Calculated properties

Li2Ta3WO12 in Cmm2, No. 35 by r²SCAN => formation energy -2.67 eV/atom